Simulation summary

SOGGA gives a MgPtPd4(010) slab (Cmmm) (slab thickness = 17.4 Å) (remark: doubtful: it includes the strain energy of another functional's geometry) a surface energy of 1.96 J/m2.
DFT (PBEsol) gives a Mo-on-Ta substitution (Mo_Ta) in M'-type GdTaO4 (with 12.5% molybdenum) an a of 5.146 Å, a b-axis length of 5.473 Å, a c of 5.326 Å, a ⟨d⟩ from the doped site to its 6 NNs of 2.006 Å and a per-atom volume change ΔV/V0 of -0.168 %.